Calculated properties

formula; space group; system; theory; remark; result
the aqueous cleavage of the Si-O bond of Si(OH)2-O in the ring Si(OH)2O(SiH2O)3 (a cluster model of SiO2) by H2F3⁻; -; 3 further explicit waters, etchant at 1 mol/L, associative path; PBE0-D3(BJ)/SMD//B3LYP-D4; this method missed its lab check; "reactant-complex free energy at 25 °C, referenced to the free reactants 12.5 kJ mol⁻¹; ΔG‡(TS1) vs. separated reactants (Si–F formation + H transfer, 25 °C) 47.2 kJ mol⁻¹; relative Gibbs energy of the intermediate adduct (25 °C, separated reactants taken as zero) 38.5 kJ mol⁻¹; free-energy change from the separated reactants to the second transition state (Si–O bond scission accompanied by hydrogen transfer) at 25 °C 43.4 kJ mol⁻¹; Gibbs free energy of the product complex relative to the separated reactants at 25 °C 2.9 kJ mol⁻¹"
hydroxylated monoclinic HfO2(-111), with 2.3 terminal OH and 2.3 bridging OH per nm²; -; band of the antisymmetric Hf-O stretch of O bonded to three Hf and Si (one mode per cell) at the reacting site after the step O-H* + SiH3(NSi2H6) → O-SiH3* + disilazane, 1.3 nm² cell; r2SCAN+rVV10; "not checked against measurements; the product may have lower forms; less sure, as it couples to atoms that were held"; surface-normal component of the infrared intensity per cell 2.1 km/mol
bond-breaking step (CH3)2NNH2* → CH3N(CH2)NH2* + H* on chlorine-precovered ruthenium (0001), 5.9 Cl nm⁻²; -; lateral cell area: 1.02 nm²; harmonic transition-state theory on rev-vdW-DF2; "this method missed its lab check on clean surfaces' barriers; may be too fast, as any rise to the separated fragments isn't counted"; "log10 of the rate constant of the forward reaction in s⁻¹ at 200 °C 8.2; log10 of the rate constant of the forward reaction in s⁻¹ at 300 °C 8.9; log10 of the rate constant of the forward reaction in s⁻¹ at 400 °C 9.3"
a single W adatom on Ti(0001); -; -; PBEsol; "the program warned about an electronic state; functionals disagree on its spin"; "minimum adatom–Ti distance at the TS of the lowest-barrier hop 2.29 Å; transition-state height above the clean surface's topmost atom, for the lowest-barrier hop 1.53 Å; Hirshfeld spin moment (absolute value) of the diffusing adatom at the top of the lowest hopping barrier 0.00 μB"
bilayer of ZrSSe (S-Zr-Se from the bottom) on GaSe sliding from AbbA BcA to AbbA CaB stacking; -; stacking written from the bottom layer up, anion sites capitalized, lattice mismatch fully accommodated by strain; rev-vdW-DF2; not checked against measurements; "lattice constant 3.748 Å; change in the electrostatic potential step (top vacuum minus bottom vacuum) 51.5 mV; 2D switchable OOP polarization (half the absolute change in dipole moment per area) 0.228 pC/m"
AlN(11-20), otherwise clean; -; "reaction H2O(g) + H* → OH* + H2(g) (exchange with a surface group; the molecule's H atom bonds to the surface group's H atom, and the rest of the molecule stays on the surface) at a surface Al atom, lateral cell size 1.07 nm²"; r2SCAN+rVV10; "the saddle may be that of another motion; so low a frequency is only rough"; lower limit for the imaginary reaction-coordinate frequency of the activated complex 116 cm⁻¹
gaseous SnCl(OMe); -; name: chloro(methoxo)tin; G0W0@ωB97X-D3(BJ)//ωB97X-D3(BJ); not checked against measurements; "binding energy of the occupied level numbered 8 from the HOMO, degenerate sets counted once 22.0 eV; binding energy of the occupied level numbered 9 from the HOMO, degenerate sets counted once 24.1 eV; binding energy of the occupied level numbered 10 from the HOMO, degenerate sets counted once 30.1 eV"
amorphous In-Zn oxide (In:Zn = 2:1); -; "O atom (bonded to 1 In and 3 Zn; to 1 In and 2 Zn without the defect; 3.21 Å from the defect) at two interstitial H from a split H2 (charge 0; as one H on metal and a hydroxyl; the metals nearest to either H are Zn at 1.6 Å, Zn at 1.7 Å, In at 2.6 Å, Zn at 2.6 Å and In at 2.6 Å)"; LAK on r2SCAN geometries; "such values missed their lab check; a learned potential made the glass; the sign means little, as η is near 1"; ¹⁷O QCC (C_Q) 1.89 MHz
near-interface V_C at Al2O3/4H-SiC(0001); -; 4H-SiC(0001)/Al2O3, Si face, interface 1, 4.0 Å inside the SiC, site coordination 4 Si; TASK; "one site in one model; shallow levels aren't counted"; "stable charge state at the VBM of 4H-SiC 2 e; q at E_F = E_CBM (4H-SiC) -2 e"
gaseous SnMe3(SiCl3); -; name: trimethyl(trichlorosilyl)tin; binary-encounter-Bethe (BEB) theory on G0W0 levels//ωB97X-D3(BJ); not checked against measurements; "total EI cross section (70 eV) 27.0 Å²; total EI cross section (100 eV) 25.6 Å²; total EI cross section (200 eV) 19.5 Å²; total EI cross section (500 eV) 11.0 Å²; total EI cross section (1000 eV) 6.59 Å²"
N-substituted m-phase HfO2 (P21/c) with an anion-site N fraction of 3.12% and a compensating O-vacancy fraction of 1.56%; -; constrained to polar-phase (001) (ε_biaxial = 0%), own most stable orientation, Hf32O61N2 per cell; PBEsol; not checked against measurements; film energy relative to the polar orthorhombic phase (Pca2_1) film -59.6 meV per formula unit
tetragonal P42/nmc HfO2 with Al and Mo substituting 6.25% and 3.12% of the cations, respectively; -; fully relaxed Hf29Al2MoO64 supercell, one special quasi-random structure; r2SCAN; "the same calculation in r2SCAN+rVV10 missed its lab check; the tetragonal cell is distorted, and is tetragonal only on average; functionals disagree widely"; "one third of the trace of the static dielectric tensor at fixed strain 25.1; lowest principal low-frequency permittivity at constant strain, electronic plus ionic 16.9; intermediate principal value of the clamped static dielectric tensor 26.7; largest eigenvalue of the static dielectric tensor at fixed strain 31.6"
OH adsorbed on the (111) surface of Ir precovered with 2.5 Me-amd per nm²; -; 1.61 nm² cell, Me-amd: N,N'-dimethylacetamidinate; rev-vdW-DF2; -; "adsorbate net charge from Bader charge analysis -0.48 e; Δφ on adsorption 0.04 eV; top harmonic vibrational frequency of the adsorbed species 3569 cm⁻¹"
V_In–2H complex near the interface of a-HfO2 on a-In2O3; -; 3.0 angstroms inside the In2O3 (amorphous) from interface 1; r2SCAN; "one site in one model; one charge is only metastable; the glass itself may hold the carrier; includes a wider rearrangement of the stack; the same calculation in HSE06 missed its lab check"; "(+2/+1) charge transition level above the a-In2O3 VBM -0.60 eV; (+1/0) charge transition level above the a-In2O3 VBM 1.67 eV"
amorphous In-Ga-Zn oxide (In:Ga:Zn = 2:3:1); -; "In atom (bonded to 5 O; 3.81 Å from the defect) at an O vacancy holding one H (charge +1; as H on metal; the missing O was bonded to 1 In and 2 Ga; nearest metals Ga at 1.8 Å, In at 1.9 Å, Ga at 2.8 Å, Ga at 3.3 Å and Ga at 3.4 Å)"; LAK on r2SCAN geometries; "such values missed their lab check, which had only other elements; a learned potential made the glass"; ¹¹⁵In nuclear quadrupole coupling constant (C_Q) 200 MHz
O vacancy near the interface of HfO2/SiO2 on the Si(001) substrate; -; 0.8 Å on the a-SiO2 side of interface 3, the second one between SiO2 and HfO2, at a site bonded to 2 Hf + 1 Si; HSE06; "one site in one model; one charge is only metastable; the defect moves or rebonds away from this site; not converged with the cell's size; this method missed its lab check"; "thermodynamic transition level ε(+1/0) relative to the Si valence band maximum -0.78 eV; distance of the (+1/0) trap level below E_C of Si 1.91 eV; (+1/0) charge transition level above the a-HfO2 VBM 2.44 eV; energy from the +1/0 transition level up to the amorphous HfO2 CBM 3.12 eV; (+1/0) charge transition level above the a-SiO2 VBM 3.07 eV; energy from the +1/0 transition level up to the amorphous SiO2 CBM 4.41 eV"
(0001)-oriented β-Si3N4 with surface concentrations of 6.0 × 10¹⁴ NH2/cm² and 6.0 × 10¹⁴ NH/cm²; -; "C atom (in a molecule with no bond to the surface; bonded to 2 H, N and C; C-N 1.46 Å, C-C 1.52 Å) of intact adsorbed Ta(NtBu)(NEt2)3, adsorbate coverage of 0.67 per nm²"; r2SCAN ΔSCF on r2SCAN+rVV10 geometries; its lab check passed, but had no case like this; BE(C 1s) relative to E_vac of the surface prior to adsorption (single-line experimental calibration) 289.43 eV
MgAl2O4 spinel; -; Pt interstitial; DD-RSH-CAM; -; "nearest-neighbor Pt-O distance (charge state +5) 1.95 Å; nearest-neighbor Pt-O distance (charge state +2) 1.88 Å; nearest-neighbor Pt-O distance (charge state +1) 1.87 Å; nearest-neighbor Pt-O distance (charge state 0) 1.88 Å; nearest-neighbor Pt-Al distance (charge state -2) 2.36 Å"
bare Ge(100), with buckled dimers (p(2×2)); -; "N atom (in NH2; bonded to 2 H, and to Ge of the surface) of the adsorbed product of the step NH3 → NH2* + H* (NH3 dissociates at a bond to H), coverage 0.78 per nm²"; r2SCAN ΔSCF on r2SCAN+rVV10 geometries; the product may have lower forms; BE(N 1s) relative to E_vac of the surface prior to adsorption (single-line experimental calibration) 402.56 eV
polar Pca2₁ ZrO2 containing Y on 12.5% of cation sites together with compensating O-site vacancies on 3.12% of O sites; -; (001) film, ε_xx = ε_yy = 0%, single SQS cell (Zr28Y4O62); r2SCAN+rVV10; a more distorted form of the stress-free polar phase is lower; "mean atomic charge of Y from Bader analysis 2.26 e; mean atomic charge of Zr from Bader analysis 2.68 e; mean atomic charge of O from Bader analysis -1.35 e"
In_W in a-WSi2; -; average over sites; r2SCAN; a learned potential made the glass; "Bader charge on the In atom 0.42 e; Bader region volume of the In atom 16.6 Å³; In magnetic moment 0 μB; separation of the indium atom from its closest neighbor 2.64 Å"
bare TiN(100); -; "C atom (in CH3; bonded to 3 H, and to Ti of the surface) of the adsorbed product of the step InMe3 → InMe2* + Me*, coverage 0.86 per nm²"; r2SCAN ΔSCF on r2SCAN+rVV10 geometries; "not checked against measurements; the product may have lower forms"; "C 1s CLS (ref.: C bonded to 3 H and In in InMe3 gas, WF of adsorbate-free surface added) -3.71 eV; initial-state part of the C 1s shift (relative to C bonded to 3 H and In in gaseous InMe3, after adding the adsorbate-free surface's work function) -1.59 eV; final-state (screening) part of the C 1s shift (relative to C bonded to 3 H and In in gaseous InMe3, after adding the adsorbate-free surface's work function) -2.12 eV"
beta-Ga2O3; C2/m; interstitial O, total magnetic moment 1 μB for q = -1 and 0 μB for q = -2, metastable configuration at q = -2; r2SCAN; "one charge is never the lowest (negative U); a lower electronic state was found; the carrier changes its orbital on the way; the host also self-traps holes; such barriers missed their lab check, and real ones can be far lower"; Marcus hole-capture barrier, q = -2 0.04 eV
α-Al2O3; -; Pd on the Al site, charge 0, spin 1/2, about C1 symmetry, nucleus: O with 3 Al at 1.82 to 1.96 Å and 1 Pd at 2.14 Å, 2.14 Å from the atom with the most spin; HSE06; -; local p-channel spin population (PAW-sphere projection) 0.124 electrons